Yb2Ni4AsP3 in Amm2 was studied in DFT-r2SCAN, where its average distance from As to its 5 nearest neighbors equals 2.375 Å.